First-principles data

PbMn2O3(CO3) (R-3) by r²SCAN+rVV10 => mass per unit volume 5.22 g cm⁻³, energy above the convex hull of competing phases 135 meV atom⁻¹, cohesive energy Ec 5.17 eV/atom
NaCaVF5 (C2/m) by r²SCAN => heat of formation -3.45 eV/atom
NaGaBr2F2 (Cmcm) by r²SCAN => heat of formation -2.07 eV/atom
Ni2O3 (R-3c) by r²SCAN => cell volume per atom 8.9 Å3/atom
Mg5Tl (Cm), treated as non-magnetic by r²SCAN => heat of formation 0.00 eV/atom
Te2Br (I4/mmm) by rev-vdW-DF2 => calculated smallest direct bandgap minus fundamental bandgap of an isolated layer 0.00 eV, ionisation energy of a free-standing layer 5.66 eV, work function difference ΔΦ between the two faces of a free-standing layer 0.00 eV, calculated Eg(monolayer) − Eg(bulk) 0.39 eV, areal magnetization of an isolated monolayer 0 μB per nm²
Sr2MnTeO6 (C2/m) by r²SCAN+U => heat of formation -2.42 eV/atom
LuHf2CN (P3m1) by r²SCAN => calculated E_gap 0.00 eV
La2Bi4O6Te3 (C2/m) by r²SCAN+D4 => heat of formation -1.78 eV/atom
Ga(SO4)F (Cm) by r²SCAN+rVV10 => cell volume per atom 12.1 Å3/atom
Li2GeF6 (P-31m) by r²SCAN => heat of formation -2.95 eV/atom
Na3MgNbO5 (C2/m), ion: Na, by: vacancy, directions: 1 by a learned potential (on structures that it relaxed and DFT didn't) => ML-potential V_Na hopping barrier E_mig for the easiest percolating pathway 0.93 eV